monoclinic AgY2NaSe4 (space group P2/m, #10), Mg_Ag, 1-in-4 replacement / LDA (remark: doubtful: it includes the strain energy of another functional's geometry) / energy of substitution -1.42 eV
monoclinic Ga3InN3As (space group Cm, #8), P_N (next to 3 Ga and 1 In), 1-in-12 replacement / rMS-RPBEl / density of states within about 0.4 eV of the Fermi energy 0.070 states/eV per atom
SrSiAs2, thin (110)-oriented layer, ≈10-Å-thick layer, indices in the ordered crystal's lattice basis / HSE12 / theoretical E_g^dir 2.108 eV
orthorhombic Ga6Fe6Hf (space group Immm, #71), V_Ga^{0} (site 1 of 3), supercell of 26 atoms / r2SCAN / average nearest-neighbor outward relaxation at the defect site -0.052 Å / maximum host-atom displacement 0.514 Å
Mn2SbVO6 (space group P21/c), (010) surface, 5.4 Å film / HSE06 (remark: not the ground state) / γ_surf 0.65 J/m2
trigonal PtSn3S4Se4 (space group P3m1, #156), Al_Sn (site 1 of 3), 1-in-9 replacement / PET-MAD-S 1.6 (machine-learned potential) (remark: doubtful: it includes the strain energy of another functional's geometry) / energy of substitution -0.75 eV
monoclinic In2Cu2Pb3 (space group P2/m, #10) / BEEF-vdW / density of states within about 0.4 eV of the Fermi energy 0.399 states/eV per atom
orthorhombic AuK2Sb (space group Cmcm, #63), V_Sb^{0}, supercell of 32 atoms / N12 / theoretical largest gap near E_F 0.767 eV / theoretical E_LUMO − E_HOMO 0.000 eV
hexagonal MoNb3N4 (space group P-6m2, #187), B_N (next to 6 Nb), 1-in-16 replacement / HSE06 / density of states within about 0.4 eV of the Fermi energy 0.253 states/eV per atom
orthorhombic Cu2LiKCl4 (space group I222, #23), V_Cl^{0}, supercell of 32 atoms / MS1 (remark: doubtful: the result may have an error that comes from the set-up or the analysis) / largest atomic spin magnetic moment 0.169 Bohr magnetons
trigonal Cd3MgSeTe3(11-20) surface (space group P3m1, #156), 11.3-Å-thick slab / HSE06 / γ_surf 0.23 J/m2
orthorhombic Co3Si(100) surface (space group Pmmn, #59), 4.0-Å-thick slab / HSE06 (remark: doubtful: it includes the strain energy of another functional's geometry) / γ_surf 1.18 J/m2
monoclinic SnCaAs2O8 (space group C2/m, #12), V_As^{0}, 48 atoms per supercell, pure elements as reference / PBEsol / E_form 7.51 eV
monoclinic Al3Ga3Sb2PAs3(010) surface (space group Cm, #8), 6.1-Å-thick slab / HSE06 / theoretical E_g^dir 1.140 eV
triclinic Ru4YAs2P10 (space group P1, #1) / r2SCAN / enthalpy of formation -0.67 eV atom⁻¹
cubic Ir7Y4Ge6 (space group Im-3m, #229), Sn_Ge, 8.33% Sn doping / HISS / density of states within about 0.4 eV of the Fermi energy 0.270 states/eV per atom
MnGa4 (space group Im-3m), Al substituting for Mn, 1 in 8 / PBEsol / energy of substitution 2.97 eV
orthorhombic PtIrZr2Si2(100) surface (space group Pmn21, #31), 7.8-Å-thick slab / r2SCAN / density of states within about 0.2 eV of the Fermi energy 0.641 states/eV per atom
monoclinic NbAlSc2O7 (space group Cm, #8) / PBEsol / theoretical largest gap near E_F 4.227 eV / theoretical E_LUMO − E_HOMO 4.227 eV
Rb3Na6SbAs2O12 (space group I222) / PBEsol / theoretical electronic band gap 2.94 eV
tetragonal Pt8V (space group I4/mmm, #139) / HISS / density of states within about 0.4 eV of the Fermi energy 0.717 states/eV per atom
hexagonal VHf6Sb2 (space group P-62m, #189) / r2SCAN / mean atomic volume 21.1 A^3/atom
tetragonal BiSr4P2 (space group I-42d, #122) / r2SCAN / lattice constant a 9.627 Å / cell length c 9.506 Å
orthorhombic AlAu2Sr2 (space group Fdd2, #43) / r2SCAN / density of states within about 0.4 eV of the Fermi energy 0.551 states/eV per atom